First-principles data

| compound | symmetry | theory | bulk modulus [GPa] |
|---|---|---|---|
| TbPtIn5 | P4/mmm | r2SCAN | 77 |
| Ta<sub>2</sub>MoTc | Fm-3m | r2SCAN | 256 |
| NbVB<sub>3</sub> | Cmcm | r2SCAN | 292 |
| Li<sub>4</sub>SnSe<sub>4</sub> | Pnma | r²SCAN+rVV10 | 30 |
| Mg<sub>3</sub>MoN<sub>4</sub> | I-42m | r2SCAN | 132 |
| YCl3 | C2/m | r²SCAN+rVV10 | 13 |
| Th<sub>2</sub>TiAl<sub>3</sub> | R-3m | r2SCAN | 87 |
| Sc<sub>2</sub>Ni<sub>3</sub>Ga<sub>5</sub> | Cmc2<sub>1</sub> | r2SCAN | 121 |